Formula, Symmetry, Case, Functional, Remark, Result
Cd4SnSiO8, I-4, on the lattice of Zn4SnSiO8, DFT-PBEsol, doubtful, ε∞ (isotropic average) 4.591; direction-averaged n(0) 2.143
Zn3S2Te, I-4m2, -, DFT-PBEsol, without LO-TO splitting, highest phonon wavenumber at q = 0 (without LO–TO splitting) 304 cm^-1